Calculated properties

r²SCAN, of the electrons alone, at long wavelengths predicts that alpha-Pb3V2O8 [No. 5] has an optical refractive index of 2.236 and a double refraction of 0.167.
DFT-r2SCAN predicts that NbFeRh2 [No. 123] has a net magnetization of 0.00 μB per atom.
a symmetry test for piezoelectricity predicts that NaBaH3 [No. 167] has a max. harvester FoM e31,f²/ε of 0.0 GPa, a d_h of 0.0 pC/N, a maximum shear-mode piezoelectric charge coefficient of 0.0 pC/N and a max. thickness-shear k² of 0.0 %.
DFT-PBE predicts that Ba2OsC2 [No. 164] has a net magnetization of 0.00 μB per atom.
DFT-r2SCAN gives BaHg3Pb3 [No. 160] a solar absorptance α_s (flat surface) of 33 %, a Q_LSP (−ε′/ε″) at 633 nm of 0.49, a spectral reflectance at 633 nm of 69 %, a T_vis (daylight, 10 nm thick film) of 18 % and a difference in reflectivity between polarization directions at a wavelength of 633 nm of 3 points.
rev-vdW-DF2 gives ThSbTe [No. 71] a formation energy of -0.99 eV per atom.
r²SCAN+rVV10 gives CsIBrF [P4mm] a formation energy of -1.55 eV per atom.
PBEsol, quasi-harmonic to first order gives TaPdPt2 [No. 139] an α_L (directional mean, 300 K, PBEsol) of 7.8 ×10⁻⁶ K⁻¹, an average linear thermal expansion coefficient from 300 to 1000 K calculated with PBEsol of 8.0 ×10⁻⁶ K⁻¹, an average Grüneisen parameter at 300 K (PBEsol) of 2.43 and a PBEsol thermal pressure coefficient at 300 K of 6.43 MPa/K.